Calculated properties

Σ5 (310)[001] symmetric tilt coincidence-site-lattice boundary in CsCl-type IrAl with Ta occupying the Al site, substitutional at the most compressed Al site, one solute per 0.85 nm² by r2SCAN meta-GGA (remark: not checked against measurements) => segregation energy from a substitutional site in bulk IrAl (negative if bound) -1.09 eV